DFT results

We ran optB88-vdW on MoTi3Si4 in Pmmm (remark: doubtful: it includes the strain energy of another functional's geometry) and found that its enthalpy of formation is -0.34 eV atom⁻¹.

We ran DFT-PBE on HfNbO6Sn in Imm2, no. 44 and found that its enthalpy of formation is -2.38 eV atom⁻¹.